amorphous In-Ga-Zn oxide (In:Ga:Zn = 1:2:1), Ga atom (bonded to 4 O; 2.75 Å from the defect) at interstitial H (charge -1; as H on metal; nearest metals Ga at 1.6 Å, Zn at 2.6 Å, Ga at 2.8 Å, Zn at 2.9 Å and In at 3.0 Å)
functional: LAK on r2SCAN geometries
remark: such values missed their lab check; a learned potential made the glass; usually not the lowest form at this charge; includes a lasting rearrangement of the glass; the sign means little, as η is near 1
nuclear quadrupole coupling constant C_Q of ⁷¹Ga: 19.4 MHz

amorphous gallium zinc oxide with an atomic Ga:Zn ratio of 5:1, Ga atom (bonded to 5 O; 2.90 Å from the defect) at interstitial H (charge -1; as a hydroxyl; nearest metals Ga at 2.4 Å, Ga at 2.5 Å, Ga at 2.6 Å, Ga at 2.6 Å and Ga at 2.9 Å)
functional: LAK on r2SCAN geometries
remark: such values missed their lab check; a learned potential made the glass; metals trap two of the electrons; includes a lasting rearrangement of the glass
nuclear quadrupole coupling constant C_Q of ⁷¹Ga: 13.4 MHz

amorphous indium gallium oxide with an atomic In:Ga ratio of 1:5, Ga atom (bonded to 4 O at 1.82 to 1.88 Å) (the higher in coupling of 2 such), defect-free, quenched sample 5
functional: HSE06 on r2SCAN geometries
remark: such values missed their lab check; a learned potential made the glass
nuclear quadrupole coupling constant C_Q of ⁷¹Ga: 15.9 MHz

amorphous gallium zinc oxide with an atomic Ga:Zn ratio of 2:1, Ga atom (bonded to 4 O at 1.82 to 1.91 Å) (the higher in coupling of 2 such), defect-free, quenched sample 8
functional: HSE06 on r2SCAN geometries
remark: such values missed their lab check; a learned potential made the glass
nuclear quadrupole coupling constant C_Q of ⁷¹Ga: 19.3 MHz

amorphous Ga-Zn oxide (Ga:Zn = 1:2), Ga atom (bonded to 4 O; 3.78 Å from the defect) at an O vacancy holding one H (charge +1; as H on metal; the missing O was bonded to 3 Ga; nearest metals Ga at 1.8 Å, Ga at 1.9 Å, Ga at 2.5 Å, Zn at 3.4 Å and Zn at 3.6 Å)
functional: HSE06 on r2SCAN geometries
remark: such values missed their lab check; a learned potential made the glass; includes a lasting rearrangement of the glass
nuclear quadrupole coupling constant C_Q of ⁷¹Ga: 24.6 MHz

amorphous 1:3:2 indium-gallium-zinc oxide, Ga atom (neighbours O at 1.87, 1.91, 1.94 and 1.96 Å; H at 1.82 Å; nearest metal Zn at 3.11 Å; 1.82 Å from the defect) at interstitial H (charge -1; as H on metal; nearest metals Ga at 1.8 Å, In at 2.1 Å, Ga at 2.5 Å, Zn at 2.6 Å and Ga at 2.6 Å)
functional: LAK on r2SCAN geometries
remark: such values missed their lab check; a learned potential made the glass; usually not the lowest form at this charge
nuclear quadrupole coupling constant C_Q of ⁷¹Ga: 16.7 MHz
asymmetry parameter of the nuclear quadrupole interaction: 0.45

amorphous Ga<sub>2</sub>O<sub>3</sub>, Ga atom (with a share of the trapped electrons; neighbours O at 1.87, 1.89 and 1.96 Å; nearest metal Ga at 2.49 Å; 1.41 Å from the defect) at an O vacancy (charge 0; the missing O was bonded to 2 Ga; nearest metals Ga at 1.4 Å, Ga at 1.6 Å, Ga at 2.7 Å, Ga at 3.6 Å and Ga at 3.6 Å)
functional: HSE06 on r2SCAN geometries
remark: such values missed their lab check; a learned potential made the glass
nuclear quadrupole coupling constant C_Q of ⁷¹Ga: 24.9 MHz
asymmetry parameter of the nuclear quadrupole interaction: 0.61

amorphous 1:3:6 indium-gallium-zinc oxide, Ga atom (bonded to 5 O at 1.85 to 2.03 Å), defect-free, quenched sample 5
functional: r2SCAN meta-GGA
remark: such values missed their lab check; a learned potential made the glass
nuclear quadrupole coupling constant C_Q of ⁷¹Ga: 15.4 MHz
asymmetry parameter of the nuclear quadrupole interaction: 0.32

amorphous indium gallium oxide with an atomic In:Ga ratio of 1:1, Ga atom (bonded to 4 O; 2.71 Å from the defect) at an O vacancy holding one H (charge +1; as H on metal; the missing O was bonded to 3 In and 1 Ga; nearest metals In at 2.5 Å, In at 2.5 Å, In at 2.7 Å, Ga at 2.7 Å and In at 3.0 Å)
functional: r2SCAN meta-GGA
remark: such values missed their lab check; a learned potential made the glass; includes a lasting rearrangement of the glass
nuclear quadrupole coupling constant C_Q of ⁷¹Ga: 12.4 MHz
asymmetry parameter of the nuclear quadrupole interaction: 0.45

amorphous 2:1:1 indium-gallium-zinc oxide, Ga atom (neighbours O at 1.82, 1.83 and 1.93 Å; H at 1.57 Å; nearest metal In at 3.13 Å; 1.57 Å from the defect) at an O vacancy holding one H (charge -1; as H on metal; the missing O was bonded to 1 In and 2 Ga; nearest metals Ga at 1.9 Å, Ga at 2.0 Å, In at 2.3 Å, In at 3.0 Å and Zn at 3.5 Å)
functional: r2SCAN meta-GGA
remark: such values missed their lab check; a learned potential made the glass; it may ionize in a larger cell; metals trap two of the electrons, and in HSE06 such forms are almost never as stable as charge +1
nuclear quadrupole coupling constant C_Q of ⁷¹Ga: 21.5 MHz
asymmetry parameter of the nuclear quadrupole interaction: 0.22

amorphous In-Ga oxide (In:Ga = 1:2), Ga atom (bonded to 4 O; to 5 O without the defect; 2.08 Å from the defect) at an O vacancy (charge +2; the missing O was bonded to 1 In and 2 Ga; nearest metals Ga at 2.1 Å, In at 2.1 Å, Ga at 2.2 Å, Ga at 2.6 Å and Ga at 3.4 Å)
functional: r2SCAN meta-GGA
remark: such values missed their lab check; a learned potential made the glass
nuclear quadrupole coupling constant C_Q of ⁷¹Ga: 22.0 MHz
asymmetry parameter of the nuclear quadrupole interaction: 0.40

low-density non-crystalline InGaZnO<sub>4</sub> (mass density 5.24 g/cm³), Ga atom (bonded to 4 O; 3.41 Å from the defect) at interstitial H (charge +1; as a hydroxyl; nearest metals Zn at 2.5 Å, In at 2.7 Å, Zn at 3.0 Å, Zn at 3.1 Å and Ga at 3.4 Å)
functional: HSE06 on r2SCAN geometries
remark: such values missed their lab check; a learned potential made the glass; includes a lasting rearrangement of the glass
nuclear quadrupole coupling constant C_Q of ⁷¹Ga: -13.7 MHz